DFT results

a-C:H with 36 at.% H (modeled as C96H54), reaction C=C + H2O → C(OH)-CH of one molecule with one C=C bond, at one 1.34 Å bond picked as typical, with the attacked C bonded to 1 H and 2 C, and the double bond's other C to 1 H and 2 C at angles of 119° and 121° to the bond, in the product by r2SCAN+rVV10 (remark: the glass is a bond-switching model) => distance from the attacked C to the double bond's other C 1.47 Å, r(C_attacked–O_molecule) 1.43 angstrom, O(molecule)–H(transferred) distance 2.40 angstrom, distance from the double bond's other C to the transferred H 1.09 Å